First-principles data

1. Al3B3N5As [Cm]: LDA formation enthalpy -0.77 eV per atom
2. Pt3Ni [P4/mmm], +0.8% uniaxial strain along [001]: AM05 net spin moment 0.38 μB/atom
3. Mg2Cd2Se3Te [C2]: HSEsol calculated direct gap Eg,dir 2.215 eV
4. Pb3Au2Zn2P4 [P-3m1], +3.6% shear strain between [11-20] and [0001]: r2SCAN DOS within ~0.4 eV of EF 0.178 states/eV per atom, strain energy Es 2.691 meV per atom, shearing stress (τ) 1.083 GPa